Computed values

Formula  Symmetry  Method  Result
Mg3FeInN4  P63mc  r2SCAN  max. atomic moment 3.44 μ_B; saturation magnetization 0.00 T; energy change from FM to the most stable non-FM ordering -356 meV per magnetic atom
YReFe  Imma  r2SCAN  max. atomic moment 2.82 μ_B; saturation magnetization 0.00 T; absolute value of the spin polarization at E_F 0.00 %; energy change from FM to the most stable non-FM ordering -5.2 meV per magnetic atom
FeCo4Ge  C2/m  r2SCAN  max. atomic moment 3.02 μ_B; saturation magnetization 1.63 T; absolute value of the spin polarization at E_F 60 %; energy change from FM to the most stable non-FM ordering 48 meV per magnetic atom
V2OTe2  I4/mmm  r²SCAN+rVV10  max. atomic moment 1.28 μ_B; saturation magnetization 0.00 T; absolute value of the spin polarization at E_F 0.00 %; energy change from FM to the most stable non-FM ordering -60 meV per magnetic atom